{"compound": "Ta5NbN6", "space_group": "Imm2, No. 44", "method": "DFT (PBE)", "formation energy from the elements [eV/atom]": -1.18}
{"compound": "WPtSi", "space_group": "Pnma, No. 62", "method": "MACE-MPA-0 (machine-learned potential)", "remark": "doubtful: it relaxed to a cell whose proportions differ from the given one's by over 8%", "frequency of the lowest Γ-point optical mode (negative values denote imaginary frequencies) [cm^-1]": 53.00}
{"compound": "anatase (TiO2)", "system": "+1.5% shear strain between [110] and [001]", "measured": "unstrained TiO2 (anatase, I41/amd): static permittivity = 31 (average over directions)", "method": "DFT (PBEsol)", "remark": "doubtful: the differences between the cells may be largely numerical noise or rounding", "εs": 48.4}
{"compound": "GeSb2Se2Te2", "space_group": "R3m, No. 160", "method": "DFT-LDA", "volume per atom [Å³/atom]": 27.1}
{"compound": "Nb5Mn5Si6", "space_group": "P31m", "method": "WC", "near-Fermi-level density of states (DOS, window half-width ≈ 0.4 eV) [states/eV per atom]": 0.813, "spin polarization near the Fermi level [%]": -7.25, "maximum atom-resolved spin moment [μ_B]": 2.593}
{"compound": "fluorite MgF2", "measured": "MgF2 (P42/mnm): band gap = 12.0 eV", "method": "PBE0", "calculated Eg [eV]": 9.12}
{"compound": "W2Mo2Se5Te3", "space_group": "P3m1, No. 156", "method": "rev-vdW-DF2", "formation energy from the elements [eV/atom]": -0.42}
{"compound": "W2ReO9", "space_group": "Cmmm, No. 65", "method": "DFT-LDA", "volume per atom [Å³/atom]": 13.4}